r2SCAN+U run on Cu2NiTeO6 (space group Ibca) finished: compression modulus = 167 GPa